First-principles data

| compound | space group | case | method | remark | result |
|---|---|---|---|---|---|
| rhombohedral ZnCrF6 | R-3 | +1.2% uniaxial strain along [0001] | MACE-MPA-0 (machine-learned potential) | - | volume 13.7 Å³ per atom |
| rhombohedral HgPb3Se3Te | R3m | at 6 GPa | PET-OMAD-S (machine-learned potential) | - | volume 24.1 Å³ per atom |
| monoclinic Cs2KAg3C6 | C2/m | - | GGA-PBEsol | doubtful: it relaxed to a cell whose proportions differ from the given one's by over 8% | polycrystalline longitudinal sound velocity 3.534 km s⁻¹; isotropic aggregate V_S 1.895 km s⁻¹; θ_D from the mean sound velocity 208.5 K |
| orthorhombic HfZrMn2Fe2P4 | C222 | - | r²SCAN | - | density of states N(E) averaged over approximately E_F ± 0.4 eV 0.514 states/eV per atom; Γ-point frequency of the computational cell's topmost phonon branch 469.8 1/cm; E_mix (ref. ZrMnFeP2 and HfMnFeP2, both I-4m2) 0.710 meV atom⁻¹ |
| orthorhombic Ta6NiPt3 | Amm2 | -0.75% biaxial strain in the (100) plane | HSE | - | volume 16.4 Å³ per atom |
| orthorhombic PbCd2Te3 | Imm2 | - | HSE | - | computed direct band gap 2.149 eV |
| rhombohedral HgHfCl6 | R-3 | +4.5% uniaxial strain along [0001] | TASK | - | computed direct band gap 3.063 eV |
| tetragonal Al2Pd3Zn | P4/mmm | on the lattice of Mg2Pd3Zn | r²SCAN | without LO-TO splitting | highest-frequency Γ mode without LO–TO splitting 264 1/cm |
| rhombohedral SnCd3SSe3 | R3m | at 0.5 GPa | rev-vdW-DF2 | - | density of states N(E) averaged over approximately E_F ± 0.2 eV 0.123 states/eV per atom |
| trigonal Ga2AlN2P | P3m1 | +2% biaxial strain in the (11-20) plane, other dimensions held | r²SCAN | - | computed energy band gap 0.00 eV |
| tetragonal BSi2As | I-42d | at 3 GPa | r²SCAN | without LO-TO splitting | highest-frequency Γ mode without LO–TO splitting 779 1/cm |
| SnHfSiGeO7 | P1 | -2.4% uniaxial strain along [001] | r²SCAN | - | computed direct band gap 3.441 eV |
| monoclinic Mg2C3 | C2/m | +1.2% uniaxial strain along [001] | HSE | - | computed energy band gap 2.19 eV |
| tetragonal Y2PtO2 | I4/mmm | - | GGA-PBEsol | - | volume 16.7 Å³ per atom |
| rhombohedral In5Al2As5P2 | R3m | - | DFT-LDA | doubtful: it includes the strain energy of another functional's geometry | formation enthalpy -0.26 eV/atom |
| tetragonal Sc6PdAuIn4 | I4/mmm | - | PET-MAD-S 1.6 (machine-learned potential) | - | formation enthalpy -0.65 eV/atom |
| WMo2S5Te | P3m1 | - | rVV10 | - | volume 19.6 Å³ per atom |
| tetragonal Ba2SrLa3Ca6 | I4mm | - | r2SCAN+SOC | - | density of states N(E) averaged over approximately E_F ± 0.4 eV 1.419 states/eV per atom |
| trigonal Cd3HgS2Te2 | P3m1 | +2% uniaxial strain along [0001], other dimensions held | N12 | without LO-TO splitting | highest-frequency Γ mode without LO–TO splitting 265 1/cm |
| Lu2S2BrI | Pmm2 | - | r2SCAN+D3(BJ) | - | directionally averaged hole effective mass (harmonic mean) 0.531 m_e |
| tetragonal Ti2Ag | I4/mmm | +2% uniaxial strain along [100], other dimensions held | DFT-LDA | - | density of states N(E) averaged over approximately E_F ± 0.2 eV 0.782 states/eV per atom; average v_F 3.149 10⁵ m/s; total energy per atom referenced to zero strain 3.764 meV atom⁻¹; σ (uniaxial, tension positive) 3.927 GPa |
| rhombohedral CdMg3S3Se | R3m | - | DFT-LDA | - | volume 23.2 Å³ per atom |
| tetragonal ZrMo5C6 | P4/mmm | - | PET-MAD-S 1.6 (machine-learned potential) | - | elastic modulus C44 95.07 GPa; Hill-averaged Poisson ratio 0.314; polycrystalline longitudinal sound velocity 7.420 km s⁻¹; isotropic aggregate V_S 3.862 km s⁻¹; θ_D from the mean sound velocity 582.8 K |
| ScAl2Si | Cmcm | - | GGA-PBEsol | - | formation enthalpy -0.40 eV/atom |